Task: estimate the DFT (LDA) result for Sc4BiTe3 in I4/mmm.
Answer: mean density of states in a window of roughly ±0.4 eV centred on EF 0.759 states/eV per atom

Q: What does r2SCAN+rVV10 give for Ta2Nb9 in C2/m?
A: The mean density of states in a window of roughly ±0.4 eV centred on EF is 1.352 states/eV per atom.

Q: What does DFT-PBEsol give for Cr replacing Ti in titanium(III) nitride (sublattice concentration 1/16)?
A: The mean density of states in a window of roughly ±0.4 eV centred on EF is 0.424 states/eV per atom, the spin polarization near EF is 5.53 % and the largest on-site spin moment is 1.859 Bohr magnetons.

Task: estimate the DFT-r2SCAN result for Zr replacing Ta in tetragonal TiNb2TaC4 in P4/mmm, #123 (sublattice concentration 1/4).
Answer: mean density of states in a window of roughly ±0.4 eV centred on EF 0.330 states/eV per atom

Task: estimate the DFT-HSE06 result for a neutral O interstitial defect in tetragonal SrZn3Ga in I4mm, #107 (25-atom host supercell).
Answer: mean density of states in a window of roughly ±0.4 eV centred on EF 0.294 states/eV per atom

Task: estimate the DFT-HSE06 result for Pb replacing Zr (site 2 of 2) in rhombohedral SrHfZr2N4 in R3m, #160 (sublattice concentration 1/8) (remark: doubtful).
Answer: mean density of states in a window of roughly ±0.4 eV centred on EF 0.189 states/eV per atom

Task: estimate the r2SCAN+rVV10 result for Pt substituting for Ni (site 2 of 5) in Rh3CoNi12 in P4/mmm (8.33% Pt).
Answer: mean density of states in a window of roughly ±0.4 eV centred on EF 1.078 states/eV per atom, spin polarization near EF -64.58 %, net μ_spin per cell 14.24 Bohr magnetons and largest on-site spin moment 2.072 Bohr magnetons

Q: What does mBEEF give for tetragonal LaAuGa5 in P4/mmm, #123?
A: The mean density of states in a window of roughly ±0.4 eV centred on EF is 0.388 states/eV per atom.

Task: estimate the DFT-r2SCAN result for Al substituting for Ga (site 3 of 3) in Sr2Ga3 in C2/c (1 in 18).
Answer: mean density of states in a window of roughly ±0.4 eV centred on EF 0.537 states/eV per atom

Q: What does WC give for Ga replacing Ti in hexagonal Ti3Se4 in P63/m, #176 (with 16.7% gallium)?
A: The mean density of states in a window of roughly ±0.4 eV centred on EF is 0.655 states/eV per atom.

Task: estimate the HISS result for a neutral Bi-on-Mg antisite (site 1 of 3) in Mg5Y6Bi in Immm (24-atom cell).
Answer: mean density of states in a window of roughly ±0.4 eV centred on EF 0.527 states/eV per atom

Task: estimate the HSEsol result for Pd replacing Ag in cubic ScAgZn2 in F-43m, #216 (sublattice concentration 1/8).
Answer: mean density of states in a window of roughly ±0.4 eV centred on EF 0.355 states/eV per atom

Q: What does r2SCAN+SOC give for 9R-BaRuO3 in R-3m?
A: The mean density of states in a window of roughly ±0.4 eV centred on EF is 0.580 states/eV per atom.

Task: estimate the r2SCAN+SOC result for neutral Pt on the La site (next to 7 Pt) in orthorhombic La4Pt3Au in Pmm2, #25 (32-atom host supercell).
Answer: mean density of states in a window of roughly ±0.4 eV centred on EF 0.670 states/eV per atom

Q: What does DFT (LDA) give for Ge substituting for C (site 3 of 5) in W2TiSi2C5 in R3m (1 in 20)?
A: The mean density of states in a window of roughly ±0.4 eV centred on EF is 0.399 states/eV per atom.

Task: estimate the DFT-PBEsol result for cubic CrNi3S4 in P-43m, #215.
Answer: mean density of states in a window of roughly ±0.4 eV centred on EF 0.793 states/eV per atom, spin polarization near EF -4.66 % and largest on-site spin moment 0.118 Bohr magnetons

Task: estimate the BEEF-vdW result for a neutral C interstitial defect in monoclinic Zr4NiS8 in C2/m, #12 (26-atom host supercell).
Answer: mean density of states in a window of roughly ±0.4 eV centred on EF 0.385 states/eV per atom

Task: estimate the vdW-DF2 result for a neutral missing Pt atom in monoclinic IrPtGe2 in P21/m, #11 (32-atom host supercell).
Answer: mean density of states in a window of roughly ±0.4 eV centred on EF 0.267 states/eV per atom

Task: estimate the r2SCAN+SOC result for tetragonal Zr8RhPd3 in P4/mmm, #123.
Answer: mean density of states in a window of roughly ±0.4 eV centred on EF 0.712 states/eV per atom

Q: What does TPSS give for a neutral missing La atom in tetragonal LaZnAl2Si in I4mm, #107 (25-atom host supercell)?
A: The mean density of states in a window of roughly ±0.4 eV centred on EF is 0.417 states/eV per atom.

Q: What does DFT-r2SCAN give for orthorhombic Pt3ZnPb2 in Cmcm, #63?
A: The mean density of states in a window of roughly ±0.4 eV centred on EF is 0.350 states/eV per atom, the Voigt–Reuss–Hill shear modulus is 31.35 GPa, the E_VRH is 86.03 GPa, the ν_VRH is 0.372, the aggregate compressional wave velocity VP is 3.240 km s⁻¹ and the vt (polycrystal) is 1.462 km s⁻¹.

Task: estimate the DFT-HSE06 result for cubic AuCuSi in F-43m, #216 (remark: doubtful).
Answer: mean density of states in a window of roughly ±0.4 eV centred on EF 0.338 states/eV per atom

Q: What does DFT-HSE06 give for In replacing Ga in orthorhombic YCu4Ga in Cmmm, #65 (sublattice concentration 1/6)?
A: The mean density of states in a window of roughly ±0.4 eV centred on EF is 0.372 states/eV per atom.

Task: estimate the DFT (LDA) result for Se substituting for N in Co3N in P6322 (1 in 6).
Answer: mean density of states in a window of roughly ±0.4 eV centred on EF 1.334 states/eV per atom, spin polarization near EF -31.80 %, net μ_spin per cell 11.43 Bohr magnetons and largest on-site spin moment 0.684 Bohr magnetons